{"formula": "clean Ti(0001) surface", "case": "surface Ti atom (bonded to 12 Ti, and to Hf of the adsorbate; 0.6 Å below the adsorbate-free surface's top heavy atom) beside reacted HfCl4 (split into Cl2Hf (on Ti) and 2 × Cl (on Ti)), coverage 0.84 per nm²", "xc": "RPBE ΔSCF on r²SCAN+rVV10 geometries", "remark": "its lab check passed, but had no case like this; other products may be lower", "BE(Ti 2p3/2) relative to the Fermi edge with single-line experimental calibration [eV]": 453.02, "XPS chemical shift of Ti 2p3/2 from the substrate component [eV]": -0.72}
{"formula": "amorphous Si3N4 with 4.3 NH2 and 4.3 NH per nm²", "case": "etch step (*N)2SiF2 + HF(g) → (*N)SiF3 + *NH (HF breaking the Si-N back bond, with a neighbouring group of the surface as the proton's relay; once the site has reacted with 1 HF), at the Si that starts bonded to F at 1.59, F at 1.60, N at 1.72 and N at 1.73 Å, whose 1.73 Å bond breaks, 1.16 nm² cell", "xc": "rev-vdW-DF2//r²SCAN+rVV10", "remark": "r2SCAN+rVV10 missed its lab check on barriers; its edge-sharing tetrahedra may be unusually reactive; one patch of a glass that a learned potential made; one site of one small amorphous model; the surface is metastable, as it has a lower form", "activation energy Ea with respect to the adsorbed reactant state [eV]": 1.13, "ΔE‡ measured from the separated reactants [eV]": 0.37, "ΔE‡_rev [eV]": 1.54}
{"formula": "amorphous Ga-Zn oxide (Ga:Zn = 2:1)", "case": "Ga atom (bonded to 4 O; 3.83 Å from the defect) at an O vacancy holding two H (charge +2; as one H on metal and a hydroxyl; the missing O was bonded to 2 Ga and 1 Zn; nearest metals Ga at 1.8 Å, Ga at 1.9 Å, Zn at 3.2 Å, Ga at 3.4 Å and Ga at 3.5 Å)", "xc": "r2SCAN meta-GGA", "remark": "not checked against measurements; a learned potential made the glass; without the cell's charged background, about 0.2 eV higher per unit of positive charge; with the core hole its sign may differ", "ΔEB(Ga 1s, initial state) with respect to the pristine-film Ga average [eV]": -0.15, "defect-induced initial-state shift in the Ga 1s binding energy of the same atom [eV]": 0.07}
{"formula": "clean Ir(111) surface", "case": "band of the skeletal bend at CH bonded to two C and Ir (mixed with the rock of CH3 bonded to Pt; skeletal bend at Pt bonded to four C and three Ir; the higher in wavenumber of 2 such; one mode per cell) at the reacting site after the step Pt(MeCp)Me3 → Pt(MeCp)Me2* + Me*, 1.0 nm² cell", "xc": "DFT (PBEsol)", "remark": "such values missed their lab check in r2SCAN+rVV10; other bonds also changed, which the equation doesn't show; the product may have lower forms", "harmonic normal-mode frequency [1/cm]": 771}
{"formula": "OH on Se's site in free-standing monolayer SnSe (puckered)", "xc": "HSE06 hybrid DFT", "q at EF = E_VBM + Eg/2 [e]": 1, "maximum stable defect charge q_max [e]": 1, "minimum stable charge state [e]": -1}
{"formula": "NiSi2", "sg": "Fm-3m, cubic", "case": "fluorite-type structure, in tension along [100], other stresses relaxed", "xc": "r2SCAN meta-GGA", "remark": "past the first instability in r2SCAN", "transverse strain ε⊥ orthogonal to [010] and the load under an applied tensile strain of 55% [%]": -10.6, "transverse strain ε⊥ orthogonal to [010] and the load under an applied tensile strain of 57.5% [%]": -10.8, "transverse strain ε⊥ orthogonal to [010] and the load under an applied tensile strain of 60% [%]": -10.8, "transverse strain ε⊥ orthogonal to [010] and the load under an applied tensile strain of 62.5% [%]": -11.0, "transverse strain ε⊥ orthogonal to [010] and the load under an applied tensile strain of 65% [%]": -11.1, "transverse strain ε⊥ orthogonal to [010] and the load under an applied tensile strain of 67.5% [%]": -11.2}
{"formula": "diffusion of the pair of substitutional Sb and a vacancy on Si sites along the coincidence interface of tetragonal MoSi2(110) with N-terminated TiN(111)", "case": "matched at 4:9 surface cells, rotated by 0.1°, TiN strained by 0.9% and 0.6%", "xc": "DFT (PBEsol)", "remark": "the same calculation in r2SCAN missed its lab check; an idealized interface", "Em along [-111] [eV]": 2.18, "in-plane hopping barrier perpendicular to [-111] [eV]": 2.18, "lowest-direction migration energy relative to bulk [eV]": 1.21, "migration barrier in the easiest direction minus the bulk's, plus the segregation energy [eV]": -0.48}
{"formula": "amorphous InGaZnO4 with a surface OH density of 6.9 nm⁻²", "case": "band of the O-H stretch of OH bonded to Ga and Hf (one mode per cell) at the reacting site after the step O-H* + HfCl4 → O-HfCl3* + HCl, 1.2 nm² cell", "xc": "DFT (PBEsol)", "remark": "not checked against measurements; one small patch, and a learned potential made the glass; the product may have lower forms; rough, from few k-points", "in-plane IR intensity per cell (x + y) [km/mol]": 36}